Hf5CuZn4 in P4/mmm by r²SCAN -> mean atomic volume 17.5 Å3/atom